DFT results

We ran PBEsol on a substitutional Si impurity at the C site (next to 3 Hf and 3 W) in Hf3WAl2C2 (space group P3m1, #156) (12.5% Si) and found that its density of electronic states g(E) within roughly 0.4 eV on either side of the Fermi level is 0.337 states/eV per atom.
When TiSnSSe3 (space group Pm) is calculated with SCAN, the density of electronic states g(E) within roughly 0.4 eV on either side of the Fermi level is 0.214 states/eV per atom.
We ran PBE on W substituting for Mo in MoN (space group Amm2) (under -3% of biaxial strain in the (10-10) plane, 12.5% W) and found that its density of electronic states g(E) within roughly 0.4 eV on either side of the Fermi level is 0.506 states/eV per atom.
We ran optB88-vdW on Si2CGe (space group Pmn21) and found that its density of electronic states g(E) within roughly 0.4 eV on either side of the Fermi level is 0.171 states/eV per atom.
We ran r²SCAN+SOC on a substitutional Cl impurity at the N site in NaCl-type ThN (1 in 16) and found that its density of electronic states g(E) within roughly 0.4 eV on either side of the Fermi level is 0.419 states/eV per atom.
We ran PBEsol on a substitutional Au impurity at the Pt site in A15 Nb3Pt (1 in 8) and found that its density of electronic states g(E) within roughly 0.4 eV on either side of the Fermi level is 1.055 states/eV per atom.
When PbSi11 (space group P3m1) is calculated with PBEsol, the density of electronic states g(E) within roughly 0.4 eV on either side of the Fermi level is 0.109 states/eV per atom.
When a sheet of NbWTe3S is calculated with LDA (remark: doubtful), the density of electronic states g(E) within roughly 0.4 eV on either side of the Fermi level is 0.538 states/eV per atom.
When lautite (CuAsS) is calculated with rSCAN, the density of electronic states g(E) within roughly 0.4 eV on either side of the Fermi level is 0.077 states/eV per atom.
We ran PBEsol on Cd substituting for Hg in HgTi3 (space group Pm-3m) (1 in 8) and found that its density of electronic states g(E) within roughly 0.4 eV on either side of the Fermi level is 1.288 states/eV per atom.
We ran r2SCAN on a substitutional Cl impurity at the Te site (7-fold site) in La7RuPdTe2 (space group Cm, #8) (16.7% Cl) and found that its density of electronic states g(E) within roughly 0.4 eV on either side of the Fermi level is 0.953 states/eV per atom.
When a neutral In vacancy in In2AlP2Sb (space group P-3m1) (24-atom cell) is calculated with r2SCAN, the density of electronic states g(E) within roughly 0.4 eV on either side of the Fermi level is 0.326 states/eV per atom.